Relaxed structures from a DFT study of P on As's site at the Ga core of the perfect 60° dislocation in GaAs (F-43m)

They can include metastable forms and reference structures, such as a clean host or a free molecule. Learned potentials proposed many of the starting structures, and made any amorphous part.

The defect in the dipole's cell (As287Ga288P), relaxed in r2SCAN:
576
Lattice="18.9511 -19.7375 -0.8986 22.6495 19.7375 0.508 0 0 16.0337" pbc="T T T"
As 24.829 -0.434 -0.228
As 23.02 -3.708 0.013
Ga 18.339 -2.879 -0.001
Ga 25.326 -2.873 0.017
Ga 23.183 -6.172 0.142
As 16.103 -3.753 0.087
As 20.647 -16.859 0.211
Ga 23.027 -16.024 0.207
As 23.193 -13.556 0.237
As 25.612 -10.269 0.232
Ga 20.929 -9.452 0.223
As 20.876 -6.991 0.164
As 27.967 -6.907 0.208
Ga 16.27 -6.194 0.224
P 30.32 -3.451 0.2
Ga 16.121 -16.037 0.269
As 16.276 -13.582 0.328
Ga 25.557 -12.762 0.252
Ga 18.581 -12.741 0.267
As 18.625 -10.285 0.268
Ga 27.959 -9.431 0.271
Ga 30.297 -5.934 0.272
Ga 14.071 -9.479 0.387
As 14.014 -7.057 0.391
Ga 11.646 -3.018 0.417
As 11.138 -0.643 0.384
As 11.787 -10.288 0.512
Ga 32.799 -2.762 0.488
Ga 9.475 -6.369 0.622
As 7.162 -7.049 0.726
As 9.471 -3.987 0.746
As 40.424 -0.436 0.664
As 33.476 -0.338 0.74
Ga 35.897 0.437 0.695
As 36.458 2.863 0.839
Ga 5.168 -2.857 0.877
Ga 1.197 0.443 1.048
Ga 32.14 3.971 1.011
Ga 34.446 7.044 0.962
As 5.708 -0.44 1.074
Ga 8.134 0.33 1.068
As 8.823 2.744 1.139
As 29.904 3.114 1.147
As 32.133 6.359 1.062
Ga 27.562 7.077 1.24
Ga 29.815 10.281 1.165
Ga 11.358 3.451 1.266
As 11.316 6.003 1.251
Ga 13.651 6.926 1.327
As 13.657 9.449 1.276
As 27.523 9.497 1.258
Ga 16.001 10.274 1.349
Ga 25.33 13.589 1.341
Ga 25.448 3.741 1.412
As 18.406 6.153 1.407
As 25.315 6.186 1.353
Ga 20.711 6.983 1.403
As 20.669 9.444 1.376
Ga 22.973 10.281 1.351
As 23.026 12.738 1.381
As 16.06 12.763 1.355
Ga 18.42 13.557 1.397
As 25.501 16.041 1.421
As 14.447 -0.544 1.545
As 16.253 2.836 1.463
As 23.213 2.86 1.504
Ga 18.555 3.687 1.491
As 18.615 16.021 1.459
Ga 20.991 16.864 1.467
As 21.367 -0.441 1.75
Ga 16.676 0.386 1.668
Ga 23.623 0.421 1.731
As 28.287 -0.37 1.763
As 19.523 -3.716 2.026
Ga 21.799 -2.881 1.987
As 26.621 -3.656 2.058
Ga 14.934 -2.929 2.073
Ga 28.982 -2.789 2.077
Ga 30.269 0.908 2.07
Ga 19.538 -16.022 2.223
Ga 22.041 -12.733 2.242
As 22.095 -10.268 2.23
Ga 24.425 -9.452 2.225
As 17.423 -7.013 2.228
As 24.391 -6.976 2.162
Ga 19.701 -6.171 2.16
Ga 26.717 -6.136 2.186
As 17.2 -16.883 2.26
As 19.711 -13.563 2.263
Ga 15.183 -12.729 2.346
As 29.119 -10.315 2.294
Ga 17.485 -9.459 2.277
As 31.47 -6.872 2.299
As 15.201 -10.294 2.376
Ga 12.872 -6.264 2.413
As 12.751 -3.851 2.4
Ga 10.641 -9.52 2.54
Ga 33.849 -6.118 2.455
As 33.992 -3.635 2.493
As 10.615 -7.122 2.599
Ga 36.436 -2.861 2.563
As 36.963 -0.432 2.686
Ga 39.348 0.422 2.676
Ga 6.074 -6.207 2.755
Ga 8.46 -3.095 2.792
Ga 32.568 0.73 2.791
As 6.158 -3.776 2.856
Ga 35.464 3.789 2.863
As 35.541 6.212 2.944
As 2.269 -0.415 3.046
As 33.173 3.085 2.983
As 9.048 -0.728 3.095
Ga 4.649 0.437 3.076
As 5.206 2.864 3.107
Ga 7.654 3.621 3.138
Ga 30.997 7.117 3.089
As 30.966 9.518 3.147
Ga 28.762 3.907 3.169
As 7.761 6.114 3.162
As 28.718 6.314 3.228
Ga 10.14 6.892 3.234
As 12.669 2.706 3.308
As 24.113 9.456 3.348
Ga 12.484 10.329 3.253
Ga 26.394 10.307 3.278
As 26.425 12.742 3.328
Ga 13.147 0.235 3.427
As 26.603 2.906 3.419
Ga 14.989 3.637 3.423
As 14.878 6.125 3.355
As 21.883 6.16 3.412
Ga 17.206 6.968 3.398
Ga 24.162 7.006 3.361
As 17.179 9.445 3.362
Ga 19.508 10.264 3.381
As 19.569 12.73 3.398
Ga 21.899 13.564 3.395
Ga 24.429 16.89 3.44
As 19.767 2.858 3.521
Ga 22.041 3.704 3.492
As 22.093 16.023 3.46
As 17.901 -0.445 3.72
Ga 20.161 0.411 3.713
Ga 27.053 0.487 3.718
As 24.829 -0.434 3.778
As 23.025 -3.708 4.019
Ga 18.339 -2.879 4.008
Ga 25.334 -2.87 4.019
As 16.103 -3.753 4.095
As 20.646 -16.86 4.219
Ga 23.026 -16.025 4.215
As 23.191 -13.558 4.245
As 25.608 -10.274 4.24
Ga 20.93 -9.452 4.232
As 20.877 -6.991 4.172
As 27.959 -6.919 4.215
Ga 16.27 -6.194 4.233
Ga 23.183 -6.171 4.15
As 30.339 -3.434 4.186
Ga 16.124 -16.035 4.278
As 16.277 -13.581 4.336
Ga 25.555 -12.765 4.261
Ga 18.582 -12.74 4.275
As 18.626 -10.284 4.276
Ga 27.954 -9.438 4.28
Ga 30.301 -5.99 4.28
Ga 14.071 -9.479 4.395
As 14.014 -7.057 4.399
Ga 11.646 -3.018 4.426
As 11.139 -0.643 4.393
As 11.787 -10.288 4.521
Ga 32.873 -2.741 4.502
Ga 9.475 -6.369 4.631
As 7.162 -7.049 4.735
As 40.423 -0.436 4.671
As 33.501 -0.319 4.749
Ga 35.911 0.446 4.703
As 9.471 -3.987 4.754
As 36.462 2.868 4.847
Ga 5.168 -2.857 4.885
Ga 32.14 3.971 5.019
Ga 34.446 7.044 4.97
As 5.708 -0.44 5.082
Ga 8.134 0.33 5.077
Ga 1.196 0.442 5.056
As 8.823 2.744 5.147
As 32.133 6.359 5.07
As 29.904 3.114 5.156
Ga 27.562 7.077 5.249
Ga 29.815 10.281 5.173
Ga 11.358 3.451 5.274
As 11.316 6.004 5.259
Ga 13.65 6.928 5.333
As 13.655 9.452 5.28
As 27.522 9.497 5.266
Ga 25.33 13.589 5.349
Ga 25.449 3.739 5.418
As 18.406 6.153 5.416
As 25.316 6.185 5.36
Ga 20.712 6.983 5.412
As 20.669 9.444 5.385
Ga 16 10.274 5.356
Ga 22.973 10.281 5.36
As 23.026 12.738 5.389
As 16.061 12.762 5.362
Ga 18.421 13.558 5.405
As 25.501 16.041 5.429
As 16.253 2.836 5.471
As 23.213 2.859 5.512
Ga 18.556 3.687 5.5
As 18.611 16.023 5.463
Ga 20.989 16.864 5.473
As 14.447 -0.543 5.554
Ga 16.676 0.387 5.677
Ga 23.624 0.42 5.739
As 21.368 -0.441 5.758
As 28.278 -0.357 5.781
As 19.525 -3.716 6.033
Ga 21.801 -2.882 5.994
As 26.608 -3.657 6.072
Ga 14.935 -2.929 6.081
Ga 28.95 -2.769 6.123
Ga 30.272 0.906 6.076
Ga 19.538 -16.022 6.231
As 22.095 -10.268 6.238
Ga 24.425 -9.453 6.234
As 17.423 -7.013 6.237
As 24.391 -6.977 6.171
Ga 19.701 -6.17 6.168
Ga 26.718 -6.138 6.195
As 17.202 -16.883 6.268
As 19.711 -13.564 6.272
Ga 22.041 -12.734 6.25
As 29.119 -10.317 6.303
Ga 17.486 -9.459 6.285
As 31.475 -6.885 6.316
Ga 15.183 -12.728 6.355
As 15.201 -10.294 6.384
Ga 12.872 -6.264 6.421
As 12.752 -3.851 6.409
Ga 10.641 -9.52 6.548
Ga 33.853 -6.121 6.463
As 34.012 -3.636 6.513
As 10.615 -7.122 6.607
Ga 36.448 -2.861 6.578
As 36.969 -0.431 6.695
Ga 39.352 0.422 6.686
Ga 6.074 -6.207 6.763
Ga 8.46 -3.095 6.801
Ga 32.573 0.731 6.797
As 6.157 -3.776 6.864
Ga 35.465 3.79 6.872
As 33.173 3.087 6.992
As 35.541 6.212 6.953
As 9.048 -0.728 7.103
As 2.268 -0.415 7.054
Ga 4.648 0.436 7.085
As 5.205 2.864 7.116
Ga 7.654 3.62 7.146
Ga 30.998 7.117 7.098
Ga 28.762 3.907 7.178
As 7.761 6.112 7.171
As 28.719 6.314 7.236
Ga 10.14 6.89 7.242
As 30.966 9.518 7.155
As 12.669 2.706 7.317
Ga 12.487 10.321 7.267
Ga 26.393 10.307 7.287
As 26.424 12.743 7.337
Ga 13.147 0.235 7.436
As 26.6 2.914 7.431
Ga 14.988 3.638 7.431
As 14.878 6.125 7.362
As 21.883 6.16 7.421
Ga 17.206 6.968 7.406
Ga 24.163 7.005 7.369
As 17.178 9.445 7.37
As 24.113 9.455 7.356
Ga 19.508 10.265 7.388
As 19.569 12.731 7.406
Ga 21.899 13.565 7.403
Ga 24.428 16.89 7.448
As 19.768 2.858 7.529
Ga 22.042 3.703 7.501
As 22.092 16.023 7.467
As 17.902 -0.445 7.729
Ga 20.162 0.411 7.721
Ga 27.046 0.498 7.734
As 24.827 -0.433 7.789
As 23.02 -3.708 8.03
Ga 18.341 -2.879 8.016
Ga 25.325 -2.87 8.033
As 16.104 -3.753 8.103
As 20.646 -16.86 8.227
Ga 23.027 -16.025 8.224
As 25.608 -10.274 8.248
Ga 20.929 -9.452 8.24
As 20.877 -6.991 8.181
As 27.959 -6.92 8.225
Ga 16.27 -6.193 8.241
Ga 23.183 -6.172 8.159
As 30.337 -3.433 8.208
Ga 16.125 -16.035 8.286
As 16.278 -13.581 8.345
As 23.191 -13.558 8.254
Ga 25.555 -12.766 8.269
Ga 18.582 -12.74 8.284
As 18.625 -10.284 8.284
Ga 27.954 -9.44 8.288
Ga 30.3 -5.99 8.29
Ga 14.071 -9.479 8.404
As 14.014 -7.057 8.408
Ga 11.645 -3.018 8.434
As 11.138 -0.643 8.401
As 11.787 -10.287 8.529
Ga 32.875 -2.738 8.512
Ga 9.475 -6.369 8.639
As 7.162 -7.049 8.743
As 40.425 -0.436 8.681
Ga 35.913 0.446 8.711
As 9.471 -3.987 8.763
As 33.502 -0.317 8.757
Ga 5.167 -2.857 8.894
As 36.462 2.869 8.856
Ga 32.14 3.972 9.028
Ga 34.446 7.045 8.979
As 5.707 -0.44 9.091
Ga 8.134 0.33 9.085
Ga 1.197 0.442 9.065
As 32.133 6.36 9.079
As 8.823 2.743 9.156
As 29.904 3.113 9.164
Ga 29.815 10.281 9.182
Ga 11.358 3.451 9.282
As 11.316 6.003 9.268
Ga 13.651 6.925 9.344
Ga 27.562 7.077 9.258
As 13.656 9.447 9.292
As 27.522 9.497 9.275
Ga 25.448 3.741 9.431
As 18.405 6.153 9.424
As 25.315 6.187 9.37
Ga 20.711 6.983 9.42
As 20.668 9.445 9.393
Ga 16.001 10.272 9.366
Ga 22.973 10.281 9.368
As 23.026 12.738 9.398
As 16.062 12.761 9.371
Ga 18.423 13.558 9.414
Ga 25.33 13.589 9.358
As 25.499 16.041 9.438
As 16.253 2.837 9.479
As 23.213 2.86 9.522
Ga 18.556 3.687 9.508
As 18.618 16.022 9.476
Ga 20.993 16.864 9.483
As 14.447 -0.543 9.562
Ga 16.676 0.387 9.685
As 21.368 -0.441 9.768
As 28.278 -0.357 9.792
Ga 23.624 0.421 9.751
As 19.525 -3.716 10.044
Ga 21.802 -2.881 10.006
As 26.608 -3.657 10.083
Ga 14.935 -2.929 10.089
Ga 28.95 -2.769 10.147
Ga 30.271 0.907 10.087
Ga 19.539 -16.022 10.24
As 22.095 -10.268 10.247
Ga 24.425 -9.453 10.242
As 17.423 -7.013 10.245
As 24.391 -6.977 10.18
Ga 19.701 -6.17 10.177
Ga 26.718 -6.138 10.205
As 17.202 -16.883 10.277
As 19.711 -13.563 10.28
Ga 22.041 -12.734 10.259
As 29.118 -10.317 10.312
Ga 17.486 -9.459 10.294
As 31.475 -6.885 10.325
Ga 15.183 -12.728 10.364
As 15.201 -10.294 10.393
Ga 12.872 -6.264 10.43
As 12.752 -3.851 10.417
Ga 33.853 -6.121 10.471
As 34.013 -3.636 10.522
Ga 10.641 -9.52 10.557
As 10.615 -7.122 10.616
Ga 36.448 -2.861 10.587
As 36.969 -0.431 10.704
Ga 39.352 0.422 10.695
Ga 6.074 -6.207 10.771
Ga 8.46 -3.095 10.809
Ga 32.573 0.731 10.806
As 6.157 -3.776 10.872
Ga 35.465 3.79 10.881
As 33.173 3.087 11
As 35.541 6.212 10.961
As 9.048 -0.728 11.111
As 2.268 -0.415 11.064
Ga 4.648 0.436 11.094
As 5.205 2.864 11.125
Ga 30.997 7.117 11.106
Ga 7.654 3.62 11.155
Ga 28.761 3.907 11.186
As 7.761 6.112 11.179
As 28.718 6.314 11.244
As 30.966 9.518 11.164
As 12.669 2.706 11.325
Ga 10.139 6.89 11.251
Ga 12.487 10.321 11.276
Ga 26.394 10.307 11.295
As 26.425 12.743 11.345
Ga 13.147 0.235 11.444
As 26.601 2.909 11.442
Ga 14.988 3.638 11.441
As 14.878 6.126 11.373
As 21.883 6.16 11.429
Ga 17.206 6.968 11.415
Ga 24.162 7.007 11.378
As 17.178 9.445 11.379
As 24.113 9.457 11.364
Ga 19.507 10.265 11.398
As 19.569 12.731 11.416
Ga 21.899 13.565 11.412
As 19.767 2.858 11.538
Ga 22.04 3.704 11.51
As 22.091 16.023 11.479
Ga 24.428 16.89 11.458
As 17.901 -0.445 11.737
Ga 20.161 0.411 11.73
Ga 27.052 0.49 11.75
As 24.829 -0.434 11.801
As 23.025 -3.707 12.042
Ga 18.339 -2.879 12.025
Ga 25.334 -2.869 12.047
As 16.103 -3.753 12.112
As 20.646 -16.86 12.236
Ga 23.026 -16.025 12.233
Ga 20.93 -9.452 12.249
As 20.877 -6.991 12.189
As 27.96 -6.919 12.234
Ga 16.27 -6.194 12.249
Ga 23.184 -6.171 12.168
As 30.34 -3.435 12.232
Ga 16.125 -16.035 12.294
As 23.191 -13.558 12.262
Ga 25.555 -12.765 12.278
Ga 18.582 -12.74 12.292
As 18.626 -10.284 12.293
As 25.608 -10.274 12.257
Ga 27.954 -9.438 12.296
Ga 30.302 -5.99 12.299
As 16.278 -13.581 12.353
Ga 14.071 -9.479 12.412
As 14.014 -7.057 12.416
Ga 11.645 -3.018 12.442
As 11.138 -0.643 12.409
As 11.787 -10.288 12.538
Ga 32.873 -2.74 12.52
Ga 9.475 -6.369 12.647
As 40.422 -0.436 12.691
Ga 35.911 0.445 12.719
As 7.162 -7.049 12.751
As 9.471 -3.987 12.771
As 33.501 -0.319 12.766
Ga 5.168 -2.857 12.902
As 36.462 2.868 12.865
Ga 32.139 3.969 13.037
Ga 34.446 7.044 12.987
As 5.708 -0.44 13.099
Ga 8.135 0.33 13.094
Ga 1.196 0.442 13.074
As 32.132 6.358 13.087
As 8.823 2.744 13.164
As 29.902 3.112 13.172
Ga 29.815 10.281 13.19
Ga 11.358 3.451 13.291
As 11.316 6.004 13.276
Ga 27.562 7.077 13.266
As 13.654 9.453 13.305
As 27.522 9.497 13.283
Ga 25.447 3.742 13.437
As 18.405 6.153 13.433
As 25.315 6.188 13.378
Ga 13.65 6.928 13.354
Ga 20.711 6.983 13.428
As 20.669 9.444 13.402
Ga 16.001 10.274 13.375
Ga 22.973 10.281 13.377
As 23.026 12.738 13.406
As 16.061 12.762 13.381
Ga 18.421 13.558 13.424
Ga 25.33 13.589 13.366
As 25.501 16.041 13.446
As 16.253 2.836 13.488
As 23.212 2.86 13.53
Ga 18.555 3.687 13.517
As 18.61 16.023 13.489
Ga 20.988 16.864 13.494
As 14.447 -0.543 13.57
Ga 16.676 0.387 13.693
As 21.367 -0.441 13.776
As 28.289 -0.378 13.81
Ga 23.623 0.421 13.76
Ga 21.799 -2.881 14.013
As 19.523 -3.716 14.051
As 26.624 -3.656 14.1
Ga 14.934 -2.929 14.098
Ga 30.269 0.906 14.096
Ga 19.538 -16.022 14.249
As 24.391 -6.976 14.188
Ga 19.701 -6.171 14.185
Ga 26.718 -6.135 14.215
Ga 28.987 -2.796 14.203
As 17.2 -16.883 14.286
As 19.711 -13.563 14.289
Ga 22.041 -12.733 14.267
As 22.095 -10.267 14.255
As 29.118 -10.315 14.32
Ga 17.485 -9.459 14.302
Ga 24.425 -9.452 14.251
As 17.423 -7.013 14.254
As 31.469 -6.871 14.342
Ga 15.183 -12.729 14.372
As 15.201 -10.294 14.401
Ga 12.872 -6.264 14.438
As 12.751 -3.851 14.425
Ga 33.849 -6.12 14.479
As 33.992 -3.636 14.539
Ga 10.641 -9.52 14.565
As 10.615 -7.122 14.624
Ga 36.436 -2.86 14.602
As 36.962 -0.431 14.714
Ga 39.348 0.422 14.705
Ga 6.074 -6.207 14.78
Ga 8.46 -3.095 14.818
Ga 32.569 0.731 14.814
As 6.158 -3.776 14.881
Ga 35.464 3.79 14.889
As 33.174 3.085 15.009
As 35.541 6.212 14.97
As 9.048 -0.728 15.12
As 2.269 -0.415 15.072
Ga 4.649 0.437 15.102
As 5.206 2.864 15.133
Ga 30.997 7.117 15.115
Ga 7.654 3.621 15.163
Ga 28.762 3.906 15.194
As 7.761 6.114 15.188
As 30.966 9.518 15.172
As 12.669 2.706 15.334
As 28.718 6.313 15.253
Ga 10.14 6.892 15.26
Ga 12.483 10.329 15.29
Ga 26.394 10.307 15.304
As 26.6 2.912 15.447
Ga 14.988 3.638 15.449
As 14.878 6.125 15.38
As 21.883 6.16 15.437
Ga 17.206 6.968 15.423
Ga 24.162 7.007 15.386
As 17.179 9.445 15.387
As 24.113 9.456 15.373
Ga 19.508 10.264 15.406
As 19.569 12.73 15.424
As 26.425 12.742 15.353
Ga 21.899 13.564 15.42
Ga 13.147 0.235 15.452
As 19.767 2.858 15.546
Ga 22.041 3.704 15.518
As 22.093 16.023 15.486
Ga 24.43 16.89 15.466
As 17.901 -0.445 15.746
Ga 20.16 0.411 15.738
Ga 27.051 0.495 15.748
